Calculated properties

## NiO (space group Pm-3m)
WC results
remark: not the ground state
magnetization M: 0.91 μB per atom